Calculated properties

Within r2SCAN, TiCr6P4 (P-6m2) is found to have a density of states within about 0.4 eV of the Fermi level of 0.932 states/eV per atom.
Within r2SCAN, N substituting for O in Zr5Pb3O (P63/mcm) (1 in 4) is found to have a density of states within about 0.4 eV of the Fermi level of 0.529 states/eV per atom.
CaLaPd2As2 (#164) was studied in optB88-vdW, where its density of states within about 0.4 eV of the Fermi level equals 0.360 states/eV per atom.
L12 PdCu3 (Pm-3m) was studied in BEEF-vdW, where its density of states within about 0.4 eV of the Fermi level equals 0.371 states/eV per atom.
Neutral antisite cobalt on the zinc sublattice (CoZn) (next to 8 Ti and 6 Zn) in Ti4CoZn3 (#123) (32-site supercell) was studied in PBEsol (remark: doubtful), where its density of states within about 0.4 eV of the Fermi level equals 0.922 states/eV per atom, its spin polarisation near the Fermi level equals 4.93 %, its net spin moment of the cell equals 1.103 μB and its largest spin moment on one atom equals 0.984 μB.
Within LDA, a palladium atom occupying a tantalum lattice site (PdTa) in WC-type TaN (25% Pd substitution) is found to have a density of states within about 0.4 eV of the Fermi level of 0.331 states/eV per atom.
An aluminum atom occupying a ruthenium lattice site (AlRu) in SrRuO3 (#140) (12.5% Al substitution) was studied in LDA, where its density of states within about 0.4 eV of the Fermi level equals 0.594 states/eV per atom, its spin polarisation near the Fermi level equals -0.91 %, its net spin moment of the cell equals 9.819 μB and its largest spin moment on one atom equals 0.816 μB.
Within r2SCAN, a titanium atom occupying a tantalum lattice site (TiTa) (site 1 of 2) in 1T'-TaTe2 (#12) (on 1 of 9 sublattice sites) is found to have a density of states within about 0.4 eV of the Fermi level of 0.418 states/eV per atom.
A neutral sulfur monovacancy (VS) (next to 3 W) in NbW3S4Se4 (#187) (36-site supercell) was studied in TM, where its density of states within about 0.4 eV of the Fermi level equals 0.276 states/eV per atom.
Within r²SCAN+SOC, Yb3Cu4Si4 (#12) is found to have a density of states within about 0.4 eV of the Fermi level of 2.715 states/eV per atom.
A tin atom occupying a magnesium lattice site (SnMg) (12-fold site) in anticotunnite Mg2Si (on 1 of 16 sublattice sites) was studied in LDA, where its density of states within about 0.4 eV of the Fermi level equals 0.237 states/eV per atom.
Within PBEsol, a tantalum atom occupying a niobium lattice site (TaNb) in NbAu2 (#191) (on 1 of 9 sublattice sites) is found to have a density of states within about 0.4 eV of the Fermi level of 0.358 states/eV per atom.
Within HSE06, Sn2Ge3SiC2 (Pm) is found to have a density of states within about 0.4 eV of the Fermi level of 0.138 states/eV per atom.
Within BEEF-vdW, a neutral zinc monovacancy (VZn) in PtCu6Zn (#123) (32-site supercell) is found to have a density of states within about 0.4 eV of the Fermi level of 0.295 states/eV per atom.
A neutral Ni vacancy in TaNi2Al3 (P4/mmm) (24-atom cell) was studied in BEEF-vdW, where its density of states within about 0.4 eV of the Fermi level equals 0.364 states/eV per atom.
Within WC, a neutral magnesium monovacancy (VMg) (11-fold site) in Mg4In2N (#141) (28-site supercell) is found to have a density of states within about 0.4 eV of the Fermi level of 0.261 states/eV per atom.
A substitutional chromium dopant (CrNb) in body-centered cubic Nb (on 1 of 32 sublattice sites) was studied in HSE06, where its density of states within about 0.4 eV of the Fermi level equals 1.096 states/eV per atom.
A neutral Te vacancy (site 2 of 4) in NbW3Se4Te4 (Pm) (24-atom cell) was studied in r2SCAN, where its density of states within about 0.4 eV of the Fermi level equals 0.400 states/eV per atom.
A carbon atom occupying a boron lattice site (CB) in Sc2NbB6 (#191) (8.33% C substitution) was studied in WC (remark: doubtful: the average over energy may be far from the value at the Fermi level itself, and can even change the other way), where its density of states within about 0.4 eV of the Fermi level equals 0.123 states/eV per atom.
A hafnium atom occupying a tungsten lattice site (HfW) (next to 8 W) in NbW3Mo2 (#123) (on 1 of 12 sublattice sites) was studied in PBEsol, where its density of states within about 0.4 eV of the Fermi level equals 0.461 states/eV per atom.
A carbon atom occupying a nitrogen lattice site (CN) (site 1 of 8) in W5Cr3N8 (#156) (12.5% C substitution) was studied in v2-sregTM, where its density of states within about 0.4 eV of the Fermi level equals 0.474 states/eV per atom, its spin polarisation near the Fermi level equals 13.56 %, its net spin moment of the cell equals 5.374 μB and its largest spin moment on one atom equals 1.886 μB.
Within HSE06, Ba2NiCu (#160) is found to have a density of states within about 0.4 eV of the Fermi level of 0.632 states/eV per atom.
Within HISS, a fluorine atom occupying an oxygen lattice site (FO) (6-fold site) in Ca6TaO8 (#139) (on 1 of 16 sublattice sites) is found to have a density of states within about 0.4 eV of the Fermi level of 0.175 states/eV per atom.
Within optB88-vdW, neutral antisite hafnium on the zirconium sublattice (HfZr) in HfZrCTe (#164) (32-site supercell) is found to have a density of states within about 0.4 eV of the Fermi level of 0.263 states/eV per atom.